Within r²SCAN, Cu₂ZrGe (Cmcm) is found to have an imaginary dielectric function ε_2 (interband only) at 3 eV of 15 and an imaginary dielectric function ε_2 (interband only) at 5 eV of 10.

CaHf₁₅O₃₁ (P1) was studied in HSE, where its theoretical band gap with SOC equals 5.10 eV.